DFT results

* amorphous 1:3:2 indium-gallium-zinc oxide, Zn atom (neighbours O at 1.97, 1.97, 2.01 and 2.10 Å; nearest metal Ga at 3.11 Å; 3.7 Å from the defect) at an O vacancy holding one H (charge 0; as H on metal; the missing O was bonded to 2 Ga and 1 Zn; nearest metals Zn at 1.4 Å, Ga at 1.9 Å, Ga at 2.3 Å, Zn at 3.1 Å and Zn at 3.7 Å): r²SCAN (remark: not checked against measurements; a learned potential made the glass; the isotropic part lacks core polarization; this form is never the stable one in HSE06) isotropic HFCC of ⁶⁷Zn 13.1 MHz, principal ⁶⁷Zn hyperfine coupling constant of smallest magnitude 12.0 MHz, principal value of A(⁶⁷Zn) with the second-largest magnitude 12.2 MHz, principal ⁶⁷Zn HFCC (largest in magnitude) 15.1 MHz
* gas-phase reaction [Al(nPr)3]2 → 2 Al(nPr)3: a collision-limit estimate on PBE0-D3(BJ) (remark: not checked against measurements) log₁₀ of the upper-bound high-pressure-limit rate coefficient in s⁻¹ at 200 °C 9.4, log₁₀ of the upper-bound high-pressure-limit rate coefficient in s⁻¹ at 300 °C 11.2, log₁₀ of the upper-bound high-pressure-limit rate coefficient in s⁻¹ at 400 °C 12.4
* the reaction Rh(CH2CHCH2)(CH2CHCH)* → Rh(CH2CHCH2)* + CH2CHCH* on Al/Rh-terminated RhAl(110): optB88-vdW//rev-vdW-DF2 (remark: this method puts whole depositions too far uphill) reaction energy E_rxn, non-interacting separate adsorbates 1.07 eV
* sphalerite-type Al₀.₆₇Sc₀.₃₃N with La occupying 16.7% of the cation sublattice, zero stress, one Al₂₄Sc₁₆La₈N₄₈ special quasirandom structure (SQS): r²SCAN+rVV10 V per cation 26.17 Å^3